compound; space group; theory; net moment [μB/atom]
Rh6Mg5Ge; No. 71; r²SCAN; 0.00
BiCa4Br5; No. 65; r2SCAN+rVV10; 0.00